{"compound": "AlF3", "space_group": "R-3c", "system": "on the lattice of CrF3", "method": "WC", "remark": "doubtful", "hole effective mass (harmonic mean over directions) [m0]": 2.671}
{"compound": "HfZrSi2O8", "space_group": "I-4m2", "system": "+4.5% biaxial strain in the (001) plane", "method": "SevenNet-l3i5 (machine-learned potential)", "V/N [Å³ per atom]": 12}
{"compound": "TiCaO2Se", "space_group": "P3m1, No. 156", "method": "GW (G0W0 from PBEsol)", "computed lowest direct band-gap energy E_dir [eV]": 2.533}
{"compound": "MgHg2ZnO4 (magnesium mercury zinc oxide)", "space_group": "Pmmm, No. 47", "method": "r²SCAN", "formation energy per atom [eV per atom]": -1.0}
{"compound": "cubic vanadium nitride", "method": "GGA-PBE", "remark": "without LO-TO splitting", "maximum zone-center phonon frequency (no LO-TO splitting) [cm-1]": 362}
{"compound": "Ge2Sb2S2Te3", "space_group": "Cm", "system": "at 2 GPa", "method": "r²SCAN", "lattice constant a [angstrom]": 12.90, "unit cell dimension b [angstrom]": 5.841, "c lattice constant [angstrom]": 9.185, "crystallographic density D_x [g/cc]": 5.549, "mean nearest-neighbour (NN) spacing [angstrom]": 2.625, "minimum first-shell distance around Sb [angstrom]": 2.618}
{"compound": "Hf2Zr3MoN6 (hafnium zirconium molybdenum nitride)", "space_group": "Cm, No. 8", "system": "-0.75% biaxial strain parallel to (100)", "method": "PET-OMat-S (machine-learned potential)", "E_strain [meV atom⁻¹]": 1.940, "average in-plane stress (σ_xx + σ_yy)/2 (tensile > 0) [GPa]": -3.563}
{"compound": "indium nitride (InN)", "space_group": "F-43m, No. 216", "method": "r²SCAN", "formation energy per atom [eV per atom]": -0.1, "experiment": "InN (wurtzite, P63mc): formation enthalpy -21 kJ/mol (298 K)"}
{"compound": "Li2TaNbS6 (lithium tantalum niobium sulfide)", "space_group": "R3, No. 146", "system": "+2% biaxial strain parallel to (0001)", "method": "PET-OMat-S (machine-learned potential)", "V/N [Å³ per atom]": 20}
{"compound": "GaMnB3O7", "space_group": "Cmme, No. 67", "method": "PBE+U", "V/N [Å³ per atom]": 9}
{"compound": "ThSbSe", "space_group": "P4/nmm, No. 129", "method": "r²SCAN", "density of states within about 0.2 eV of the Fermi energy [states/eV per atom]": 0.435}
{"compound": "La2CdSi (lanthanum cadmium silicide)", "space_group": "Amm2, No. 38", "method": "GGA-PBE", "remark": "doubtful: the average over energy may be far from the value at the Fermi level itself, and can even change the other way", "density of states within about 0.2 eV of the Fermi energy [states/eV per atom]": 1.058}
{"compound": "ordered InP0.25As0.75", "space_group": "Amm2, No. 38", "method": "SevenNet-0 (machine-learned potential)", "V/N [Å³ per atom]": 29}
{"compound": "SrPd2As2 (strontium palladium arsenide)", "space_group": "I4/mmm, No. 139", "method": "revPBE", "density of states within about 0.2 eV of the Fermi energy [states/eV per atom]": 0.417}
{"compound": "WMoN2", "space_group": "P-3m1", "method": "GGA-PBEsol", "remark": "without LO-TO splitting", "maximum zone-center phonon frequency (no LO-TO splitting) [cm-1]": 633}
{"compound": "PdTaNbSe6", "space_group": "Cm", "system": "-0.75% biaxial strain in the (001) plane", "method": "r2SCAN+rVV10", "density of states within about 0.2 eV of the Fermi energy [states/eV per atom]": 0.137, "E_strain [meV atom⁻¹]": 0.827, "average in-plane stress (σ_xx + σ_yy)/2 (tensile > 0) [GPa]": -0.827}